Computed values

crystal & symmetry & system & method & mean atomic volume [A^3/atom] \\
\hline
Sn$_4$GeTe$_5$ & #139 & uniaxially strained by +1.5% along [001] & PET-OMAD-S (machine-learned potential) & 30.4 \\
Bi$_2$SbS$_4$ & #74 & - & r2SCAN & 26.6 \\
Hg3AsCl2Br & Pm & - & MACE-MPA-0 (machine-learned potential) & 34.5 \\
LuNiPb & #186 & - & PET-OMat-S (machine-learned potential) & 20.9 \\
AgInSn & C2/m & - & r2SCAN & 24.8 \\
Cs2PdHgBr6 & I4/mmm & - & PBEsol & 32.9 \\
ZrSSe & #31 & - & r2SCAN+D3(BJ) & 24.6 \\
HgSiSe & #156 & - & OFR2 & 22.2 \\
SnSSe & #46 & - & r2SCAN+rVV10 & 31.0 \\
CaB$_4$O$_7$ & #63 & - & r2SCAN & 8.3 \\
CdHg$_2$Zn$_2$Te$_5$ & #160 & - & r2SCAN & 32.6 \\
Mg$_2$Ge$_2$P$_3$As & #5 & - & r2SCAN & 22.7 \\